Computed values

According to r²SCAN+SOC, AgCu2Sb2Sr [P-3m1, no. 164] has an electronic DOS in a window of about ±0.2 eV centered on the Fermi energy of 0.438 states/eV per atom.

At the v2-sregTM level, a (100)-cut slab of PdPtZn4 (~8 Å thick, indexed on the ordered crystal's axes) shows an electronic DOS in a window of about ±0.2 eV centered on the Fermi energy of 0.306 states/eV per atom.

According to PBEsol, Cu2GdGe2 [I4/mmm, no. 139] has an electronic DOS in a window of about ±0.2 eV centered on the Fermi energy of 0.273 states/eV per atom, an electron spin polarization in an energy window around E_F of -11.39 %, a shear modulus (VRH average) of 62.04 GPa, an E_VRH of 157.0 GPa, a second-order elastic constant C11 of 191.7 GPa and a second-order elastic constant C12 of 54.35 GPa.

According to HSE06, CoGa3Ge2La3(10-10) surface [P-62m, no. 189] (6.2 Å thick) has an electronic DOS in a window of about ±0.2 eV centered on the Fermi energy of 0.363 states/eV per atom, an electron spin polarization in an energy window around E_F of -4.56 % and a maximum local spin moment of 1.595 Bohr magnetons.

According to LDA, a (110)-cut slab of Cu2PdPt (approximately 8 Å thick, with Mg on the outermost Cu sites) has an electronic DOS in a window of about ±0.2 eV centered on the Fermi energy of 0.378 states/eV per atom.

According to HSE06, CuInPd2Sc4(10-10) surface [R-3m, no. 166] (6.8 Å thick) has an electronic DOS in a window of about ±0.2 eV centered on the Fermi energy of 0.524 states/eV per atom.

At the r²SCAN level, PuCu2Si2 [I4/mmm] (remark: not the ground state) shows an electronic DOS in a window of about ±0.2 eV centered on the Fermi energy of 0.456 states/eV per atom, an electron spin polarization in an energy window around E_F of 46.09 % and a maximum local spin moment of 4.801 Bohr magnetons.

At the PBEsol level, the (11-20) surface of Sr3Ni3Ga4 [R3m] (10.3 Å film) shows an electronic DOS in a window of about ±0.2 eV centered on the Fermi energy of 0.734 states/eV per atom.